1. (101) surface of α-cristobalite SiO2 with 4.9 Q³ silanols per nm², reaction O-TaCl3(OH)* + H2O → O-TaCl2(OH)2* + HCl (co-reactant's ligand exchange; following O-H* + TaCl5 → O-TaCl4* + HCl and then O-TaCl4* + H2O → O-TaCl3(OH)* + HCl; the grafted Ta is bonded to one O and one OH of the surface), in-plane supercell area of 1.63 nm²: HSE06-D3(BJ)//r2SCAN+rVV10 (remark: not checked against measurements; includes a rearrangement of the surface) reactant adsorption energy (negative if bound) -1.03 eV
2. otherwise H-covered Si(110), reaction SiH3Cl(g) → SiH3* + Cl* (dissociative adsorption) at two top atoms that face each other across a trough (bare Si and bare Si), 1.25 nm² cell: RPBE//r2SCAN+rVV10 (remark: not checked against measurements) adsorption energy before reaction (negative if bound) 0.15 eV, E(product) − E(separated reactants) -1.64 eV